First-principles data

With HSE06+D3(BJ), we obtain for Zr2TiS2Se4 (space group C2/m) (remark: doubtful: it includes the strain energy of another functional's geometry) a formation energy of -1.53 eV/atom.

Calculations on Pd4AgGaP (space group P4/mmm) with r²SCAN+D3(BJ) yield a formation energy of -0.47 eV/atom.

With r²SCAN+D3(BJ), we obtain for Mg2AsSbO6 (space group R-3) a formation energy of -1.92 eV/atom.

Calculations on K2SiF2Cl4 (space group C2/m) with r²SCAN yield a formation energy of -2.30 eV/atom.

Calculations on NiAl4 (space group R-3m) with SevenNet-l3i5 (machine-learned potential) yield a formation energy of -0.19 eV/atom.

Calculations on FePt4 (space group I4/m) with r²SCAN yield a formation energy of -0.19 eV/atom.

With r²SCAN, we obtain for Sn8S3Se4Te (space group R3m) a formation energy of -0.39 eV/atom.

Calculations on Ba2BiI (space group R-3m) with GGA-PBEsol yield a formation energy of -1.42 eV/atom.